Simulation summary

Within r2SCAN with spin-orbit coupling in second variation, HfMnSi (Pnma) is found to have a r2SCAN orbital moment on the atom with the largest magnetic moment of 0.009 μB.